{"compound": "monoclinic CaPb2SnS4", "space_group": "P2/m", "method": "r²SCAN+rVV10 shifted to the HSE06 gap", "zero-frequency electronic refractive index": 3.59, "ε∞": 12.9, "optical constant n at 589 nm": 4.11, "Δn (long-wavelength limit)": 0.105, "birefringence value (Δn) at λ = 589 nm": 0.078, "direct optical absorption onset E_onset at 1 μm⁻¹ [eV]": 0.66}